When Ga4Se3S [P3m1] is calculated with r2SCAN+rVV10, the E_form is -0.7 eV per atom.
When AgHg2GaS4 [I-4] is calculated with r²SCAN, the E_form is -0.4 eV per atom.
We ran r2SCAN+rVV10 on the (001) BaV2OTe2 surface [P4/mmm] and found that its surface energy σ is 0.6 J/m².
When Mg3VO4 [R-3m] is calculated with r2SCAN+U, the spin-spiral energy gain over the lowest collinear state is 10.0 meV per magnetic atom, the spin-spiral rotation angle per unit length is 403 ° per nm, the real-space periodicity of the spiral magnetic order is 9 angstrom and the angular deviation δθ from collinearity for the nearest twisted spin pair in the magnetic spiral is 60 degrees.
When IrZn2Sb [Cm] is calculated with r2SCAN+rVV10, the volume is 17 A^3/atom.
We ran r²SCAN on Ho2ScGe2 [P4/mbm] (remark: 4f moments left out; the magnetic order is undecided) and found that its largest local moment is 0.14 μ_B, its volume magnetization μ0M is 0.05 T, its magnitude of the spin polarization at the Fermi level is 4 % and its magnetic energy difference ΔE = E_other − EFM (lowest-energy other order) is 3 meV per magnetic atom.
When Zn3As2 (zinc arsenide) [Cmcm] (nonmagnetic calculation) is calculated with r2SCAN+rVV10, the E_form is -0.2 eV per atom. Measurements on Zn3As2 (phase not stated) find a formation enthalpy of -32 kcal/mol (298 K).
When Ti7Mn8Ga [R3m] is calculated with r²SCAN, the shear elastic modulus is 31 GPa and the Young's modulus is 70 GPa.